Calculated properties

Compound  Symmetry  System  Theory  Remark  Longitudinal sound velocity v$_{l}$ (polycrystalline) [km s⁻¹]  v$_{t}$ (polycrystal) [km s⁻¹]  Debye temperature from elastic constants [K]
SrCu3Ge4O12  Im-3  on the lattice of SrCu3Sn4O12  PBEsol  doubtful: two programs disagree under PBEsol  5.406  2.976  438.2
MgLa$_{3}$Ru  Pm$\bar{3}$m  -  MACE-MPA-0 (machine-learned potential)  -  3.766  2.052  210.3
AgNi$_{4}$Sn  F$\bar{4}$3m  -  SevenNet-l3i5 (machine-learned potential)  -  4.900  2.147  302.4
FePd$_{2}$PtNi$_{4}$  Pmmm  -  PBEsol  -  5.381  2.776  401.3
ordered RbMg$_{0.5}$Hg$_{0.5}$F$_{3}$  Fm$\bar{3}$m  -  PET-MAD-S 1.6 (machine-learned potential)  -  4.268  2.102  280.3
CaSnS3  Pm-3m  at 12 GPa  SevenNet-0 (machine-learned potential)  -  6.224  2.811  339.0
K$_{2}$NaFeBr$_{6}$  Fm$\bar{3}$m  -  PET-OMat-S (machine-learned potential)  not the ground state  3.038  1.508  158.0
CoCu7  Fm-3m  -  r2SCAN  not the ground state; doubtful  5.196  2.618  386.3
RhZn7  Fm-3m  on the lattice of RhPd7  SG4  -  4.138  2.061  283.1
germanium ditelluride (GeTe$_{2}$)  Pa$\bar{3}$  on the lattice of PbTe2  PBEsol  -  2.342  1.471  144.7
filled beta-cristobalite-type CsTaN$_{2}$  -  -  PET-OMat-S (machine-learned potential)  -  4.743  2.177  258.8
LiZrIrSn  F-43m  -  PET-OMat-S (machine-learned potential)  -  4.838  2.683  345.6
L12 Ni$_{3}$Sn  -  -  PET-OMat-S (machine-learned potential)  -  5.256  2.805  397.7
LiAlSe2  Aem2  -  PBEsol  -  4.122  2.143  250.9
half-Heusler ErNiBi  F$\bar{4}$3m  -  PET-OMat-S (machine-learned potential)  -  3.800  2.238  262.3
Sr$_{2}$AgSb  Fm$\bar{3}$m  -  PET-OMat-S (machine-learned potential)  -  3.356  1.962  204.4
V$_{2}$Ni$_{3}$  Cmcm  -  PBEsol  -  6.281  3.100  461.7
MnRu$_{5}$Sn$_{6}$  C2/m  -  r2SCAN  -  5.045  2.712  334.0
Fr4CuBr3  Cmmm  -  PBEsol  -  1.850  0.985  89.61
Lu2Zr2S7  Fd-3m  on the lattice of La2Zr2S7  SevenNet-0 (machine-learned potential)  -  4.259  2.089  238.7
TiCrIrZn  F-43m  -  PET-OMat-S (machine-learned potential)  -  5.326  2.862  391.5
V$_{6}$AlSn  Pm$\bar{3}$  -  SevenNet-0 (machine-learned potential)  -  5.648  2.669  365.7
Cu$_{3}$Li  Pm$\bar{3}$m  -  SevenNet-0 (machine-learned potential)  -  5.114  2.478  363.4
Sr2ZrRuO6  Fm-3m  -  MACE-MPA-0 (machine-learned potential)  -  6.662  3.510  489.5
TaNi$_{5}$  F$\bar{4}$3m  -  SevenNet-l3i5 (machine-learned potential)  -  5.024  2.317  340.9
TiVO4  Pmn21  -  PBEsol  -  6.337  3.728  555.4
Pt$_{3}$FeNi$_{4}$  Pmm2  -  PBEsol  -  4.962  2.485  357.8
Mn3Ir  Pm-3m  -  BEEF-vdW  doubtful: the cell is unstable against strain in DFT  6.145  3.630  523.4
CoRh$_{6}$Pd  P4/mmm  -  PBEsol  -  6.097  3.374  472.1
Fe2Al3Sn  Fd-3m  -  SevenNet-l3i5 (machine-learned potential)  -  5.354  2.791  375.5
Fe$_{3}$Co$_{3}$Ni$_{2}$  Immm  -  PBEsol  -  6.082  2.968  448.6
MnFe$_{3}$PdPt$_{5}$  Pmm2  on the lattice of MnFe3PdNi5  r2SCAN  doubtful: it relaxed to a cell whose proportions differ from the given one's by over 8%  6.082  2.812  413.7